LiBa<sub>4</sub>MnW<sub>2</sub>O<sub>12</sub> in #156 by r2SCAN+U -> computed minimum direct band gap 1.66 eV